First-principles data

Q: What does VASP (PBEsol) give for GaP:Mg ([Mg] = 2×10¹⁶ cm⁻³, ε = +0.43%) (remark: the next with an even envelope)?
A: The energy separation to the next level is 22.5 meV.